{"compound": "an adatom of K on free-standing monolayer PdSe2 (pentagonal)", "method": "HSE06", "remark": "not checked against measurements", "binding energy of the free neutral atom to the sheet (positive if bound) [eV]": 1.72}
{"compound": "Cl_ads on the S surface of free-standing monolayer 2H-MoSSe (Janus)", "method": "HSE06", "remark": "not checked against measurements", "binding energy of the free neutral atom to the sheet (positive if bound) [eV]": 0.57}
{"compound": "isolated N adatom on an unsupported 1T-SnSe2 monolayer", "method": "HSE06", "remark": "the same atoms are lower as another defect; not checked against measurements", "binding energy of the free neutral atom to the sheet (positive if bound) [eV]": 1.79}
{"compound": "isolated Pt adatom on an unsupported 1T-ZrS2 monolayer", "method": "r2SCAN+rVV10", "remark": "not checked against measurements", "binding energy of the free neutral atom to the sheet (positive if bound) [eV]": 4.98}
{"compound": "adsorbed Cl atom on free-standing monolayer 2H-WS2 under 2% biaxial compressive strain", "method": "rev-vdW-DF2", "remark": "not checked against measurements", "binding energy of the free neutral atom to the sheet (positive if bound) [eV]": 0.94}
{"compound": "iodine ad-atom on a single freestanding sheet of 2H-phase MoSe2", "method": "r2SCAN+rVV10", "remark": "not checked against measurements", "binding energy of the free neutral atom to the sheet (positive if bound) [eV]": 0.68}
{"compound": "in-layer Ti interstitial in free-standing TiS3 monolayer", "method": "rev-vdW-DF2", "remark": "depends on the cell's size; a carrier spreads over the cell; the same atoms are lower as another defect; not checked against measurements", "binding energy of the free neutral atom to the sheet (positive if bound) [eV]": 6.10}
{"compound": "Cl adsorbed on free-standing single-layer BiOCl", "method": "r2SCAN+rVV10", "remark": "not checked against measurements", "binding energy of the free neutral atom to the sheet (positive if bound) [eV]": 0.48}
{"compound": "Cl_ads on the Se surface of free-standing monolayer 2H-WSSe (Janus)", "method": "HSE06", "remark": "not checked against measurements", "binding energy of the free neutral atom to the sheet (positive if bound) [eV]": 0.64}